Computed values

We ran PBEsol on the (110) tetragonal MoSi surface (P4/nmm) and found that its work function is 4.57 eV.

We ran r2SCAN on a neutral O vacancy in LiAlTiO4 (Imma) and found that its change in net magnetic moment per vacancy is 0.00 μB.

When rhombohedral YLa (R3m) is calculated with r2SCAN, the bulk modulus B_0 is 30 GPa.

We ran r2SCAN+rVV10 on MoSb7As24Te48 (Cm) and found that its atomic volume is 31.1 Å3/atom.